Simulation summary

Within r²SCAN, Tb2PbN(10-10) in P6_3/mmc is found to have a surface energy of 1.02 J/m2.
Within r²SCAN+rVV10, telluronevskite (Bi3TeSe2) is found to have a free path beyond which half of the heat is carried at 300 K by the Boltzmann equation in r2SCAN of 18.2 nm and a share of the heat-carrying phonons' scattering that is by four-phonon collisions at 300 K by the Boltzmann equation in r2SCAN of 9.5 %.
SnSi2Te6 in C2/c was studied in HSE06, where its calculated least direct gap equals 1.33 eV.
Mg2AlCr3S8 in R-3m was studied in HSE06, where its calculated band gap equals 2.83 eV.
In2AsP in P-4m2 was studied in fully quasi-harmonic phonons in HSE06 (with r²SCAN's k-mesh correction), where its mean linear thermal expansion at 300 K in the full quasi-harmonic approximation by HSE06 equals 5.2 10⁻⁶/K.
Within r²SCAN0, Cs2LiGa3F12 in R-3m is found to have a static dielectric constant of 9.0.
magnesium thioaluminate (MgAl2S4) in R-3m was studied in HSE06+D3, where its net magnetic moment equals 0.00 μB/atom.
KCuS in Pnma was studied in r²SCAN, where its lattice thermal conductivity along a at 300 K by the Boltzmann equation in r2SCAN equals 1.12 W/(m K), its lattice thermal conductivity along b at 300 K by the Boltzmann equation in r2SCAN equals 2.64 W/(m K), its lattice thermal conductivity along c at 300 K by the Boltzmann equation in r2SCAN equals 1.24 W/(m K), its free path beyond which half of the heat is carried at 300 K by the Boltzmann equation in r2SCAN equals 14.4 nm, its mean lattice thermal conductivity with one isotope of each element at 300 K by the Boltzmann equation in r2SCAN equals 1.67 W/(m K) and its share of the heat-carrying phonons' scattering that is by four-phonon collisions at 300 K by the Boltzmann equation in r2SCAN equals 18.6 %.
Sc3TiN4 in R-3m was studied in r²SCAN, where its calculated band gap equals 0.00 eV.
Cu3InO6 in Cmmm was studied in r²SCAN+U, where its bulk modulus equals 187 GPa.
Within r²SCAN, DyTiSi in P4/nmm is found to have a bulk modulus of 95 GPa.
Within r²SCAN, CaZr5O11 in Cmcm is found to have a shear modulus of 58 GPa and a Young's modulus of 154 GPa.